Crystal  Space group  Method  Remark  Energy of the lowest plasmon for the best-conducting or the mean polarisation [eV]
YZr2Sn  Fm-3m  r²SCAN, for the best-conducting or the mean polarisation  above a zero of ε1 at 2.35 eV that is too damped to count  15.00
Fe2Ni3  I4/mmm, #139  r²SCAN, for the best-conducting or the mean polarisation  -  11.72
In3Se4  R-3m, #166  r²SCAN, for the best-conducting or the mean polarisation  above a zero of ε1 at 1.21 eV that is too damped to count  15.42
LiSn4Te7  P-3m1, #164  r²SCAN+rVV10, for the best-conducting or the mean polarisation  above a zero of ε1 at 0.92 eV that is too damped to count  15.69
Sc3Ge4  Cmcm, #63  r²SCAN, for the best-conducting or the mean polarisation  above a zero of ε1 at 0.65 eV that is too damped to count  16.42
Ta4Nb3  R-3m  r²SCAN+D4, for the best-conducting or the mean polarisation  above a zero of ε1 at 2.09 eV that is too damped to count  13.87
zirconium silicon sulfide (ZrSiS)  P4/nmm, #129  r²SCAN, for the best-conducting or the mean polarisation  above a zero of ε1 at 1.09 eV that is too damped to count  19.67
Hf5Si3N  P63/mcm, #193  r²SCAN, for the best-conducting or the mean polarisation  above a zero of ε1 at 0.68 eV that is too damped to count  19.25